Calculated properties

When an O atom (bonded to 1 Ga and 3 Zn at 1.84 to 2.21 Å) in InGaZnO$_{4}$ (amorphous, low density, 5.53 g/cm³) (defect-free quenched configuration #5) is calculated with r²SCAN with semicore states (remark: such values missed their lab check; a learned potential made the glass), the ¹⁷O QCC (C_Q) is -4.48 MHz. When an O atom (bonded to 3 In and 1 Zn; to 2 In and 2 Zn without the defect; 3.58 Å from the defect) at an O vacancy holding one H (charge +1; as H on metal; the missing O was bonded to 3 In and 1 Zn; nearest metals In at 2.0 Å, In at 2.3 Å, In at 2.5 Å, Zn at 2.6 Å and Zn at 2.6 Å) in amorphous In-Zn oxide (In:Zn = 1:1) is calculated with HSE06 on r²SCAN geometries (remark: such values missed their lab check; a learned potential made the glass), the ¹⁷O QCC (C_Q) is -1.29 MHz.